compound	theory	breaking N-H bond distance at the TS [Å]	magnitude of the imaginary vibrational wavenumber at the saddle point, slab kept rigid [cm^-1]	q_Bader(ads) at the TS [e]	ZPE correction to Ea,fwd [eV]
surface reaction NH(ads) → H(ads) + N(ads) on Al/Ru-terminated RuAl(110)	rev-vdW-DF2	1.48	1161	-1.06	-0.17